[r2SCAN meta-GGA] epsilon-TaN in P-62m, no. 189: density ρ = 14.25 g/cm³, energy relative to the most stable decomposition products = -108 meV atom⁻¹, cohesive energy per atom = 7.73 eV/atom, N(EF) = 0.08 per eV per atom; vs lab value: density = 14.1 g/cm³ (hexagonal, directly measured, not X-ray density), cohesive energy = 7.8 eV per atom (hexagonal, atomization enthalpy at 298 K, thermochemical cycle)
[r2SCAN+rVV10] P4Se3 in Pnma: density ρ = 3.04 g/cm³, energy relative to the most stable decomposition products = 41 meV atom⁻¹, cohesive energy per atom = 3.21 eV/atom
[r2SCAN meta-GGA] LuCu2InTe4 in I-4, no. 82: density ρ = 6.16 g/cm³, energy relative to the most stable decomposition products = 126 meV atom⁻¹, cohesive energy per atom = 3.51 eV/atom
[r2SCAN meta-GGA] Hf5Ge3C in P63/mcm, no. 193: density ρ = 12.17 g/cm³, energy relative to the most stable decomposition products = -20 meV atom⁻¹, cohesive energy per atom = 6.53 eV/atom, N(EF) = 0.51 per eV per atom
[r2SCAN+U] CsTlTi4V6O24 in R-3, no. 148: density ρ = 3.69 g/cm³, energy relative to the most stable decomposition products = -5 meV atom⁻¹
[r2SCAN meta-GGA] LiSr4CeCd4As7 in R3m, no. 160, no spin: density ρ = 5.49 g/cm³, cohesive energy per atom = 3.21 eV/atom
[r2SCAN+U] MnSnGeO5 in Pnma, no. 62: density ρ = 5.24 g/cm³
[r2SCAN meta-GGA] LiMg2Ga in Fm-3m, no. 225: density ρ = 2.88 g/cm³, energy relative to the most stable decomposition products = 3 meV atom⁻¹, cohesive energy per atom = 2.16 eV/atom, N(EF) = 0.22 per eV per atom
[r2SCAN meta-GGA] Li12Mg5Al12 in I-43m, no. 217: density ρ = 1.71 g/cm³, energy relative to the most stable decomposition products = 74 meV atom⁻¹, cohesive energy per atom = 2.52 eV/atom, N(EF) = 0.55 per eV per atom
[r2SCAN meta-GGA] TlBiO2 in Pm: density ρ = 9.04 g/cm³, energy relative to the most stable decomposition products = 87 meV atom⁻¹, cohesive energy per atom = 3.47 eV/atom
[vdW-DF-cx] Na5Ca2LaN2 in P-3m1, no. 164: density ρ = 2.06 g/cm³, energy relative to the most stable decomposition products = 15 meV atom⁻¹, N(EF) = 0.38 per eV per atom
[r2SCAN+rVV10] TlNbO2Cl2 in Amm2, no. 38: density ρ = 5.19 g/cm³, energy relative to the most stable decomposition products = 60 meV atom⁻¹, cohesive energy per atom = 4.96 eV/atom